Simulation summary

Q: What does DFT (PBEsol) give for ScAuAg (space group I4mm) (+1% uniaxial strain along [110])?
A: The density of states within about 0.2 eV of the Fermi level is 0.371 states/eV per atom, the mean Fermi velocity is 5.428 10⁵ m/s, the energy relative to the unstrained cell is 1.017 meV/atom and the uniaxial stress, positive in tension is 1.897 GPa.